Simulation summary

When Ruddlesden-Popper-type Ca2ZrO4 (stress-free, space group Pbca, the ideal Ruddlesden-Popper cell's axes a ≤ b, single domain at 0 K and fixed strain) is calculated with PBEsol, the lowest principal static permittivity is 15.7, the middle principal static permittivity is 24.2 and the highest principal static permittivity is 25.1.
We ran scalar-relativistic CCSD(T) on a two-atom system of uncharged Ca and Sb in free space (pair energy minus the sum of the isolated-atom energies, lowest state found) (remark: not checked against measurements) and found that its interaction energy (1.2 Å apart) is 82.21 eV, its interaction energy (1.3 Å apart) is 56.55 eV, its interaction energy (1.4 Å apart) is 38.75 eV, its interaction energy (1.5 Å apart) is 26.75 eV, its interaction energy (1.6 Å apart) is 18.64 eV and its interaction energy (1.8 Å apart) is 9.227 eV.
When a free-standing (112) film of 8 cation layers cut from tetragonal (P42/nmc) HfO2 (indexed on a 3.6 × 3.6 × 5.2 Å cell, with 3 HCl taken up on each face per 36 Å² cell) is calculated with r²SCAN+rVV10 (remark: not checked against measurements; it may have no barrier to the lower form; only metastable), the mean bond length of Cl bound to 1 cation (at the surface) is 2.61 Å, the mean Bader charge of Cl bound to 1 cation (at the surface) is -0.67 e, the mean bond length of Cl bound to 3 cations (at the surface) is 2.71 Å, the mean Bader charge of Cl bound to 3 cations (at the surface) is -0.68 e, the mean bond length of O bound to 3 cations (at the surface) is 2.06 Å and the mean Bader charge of O bound to 3 cations (at the surface) is -1.28 e.
We ran scalar-relativistic LDA on a two-atom system of uncharged Mo and Ta in free space (head-on approach along the lowest potential curve found, at the stated c.m. energy) (remark: not checked against measurements) and found that its distance of closest approach (at 300 eV) is 0.929 Å, its distance of closest approach (at 1000 eV) is 0.704 Å and its distance of closest approach (at 3000 eV) is 0.520 Å.